Relaxed structures from a DFT study of the gas-phase ligand exchange ZrH2F2 + SiH4 → ZrH3F + SiH3F

They can include metastable forms and fragments. Learned potentials proposed many of the starting structures.

The products' complex (2 F, 6 H, 1 Si and 1 Zr atoms, singlet), relaxed in ωB97X-D3(BJ):
10
pbc="F F F"
Zr 0.953 1.154 0.702
F -0.369 0.227 -0.971
F 1.969 1.7 2.199
H 2.251 1.01 -0.61
H -0.239 2.558 0.511
Si -1.062 -1.271 -0.793
H -2.05 -1.192 0.296
H 0.017 -2.248 -0.571
H -1.717 -1.479 -2.103
H 0.248 -0.459 1.341
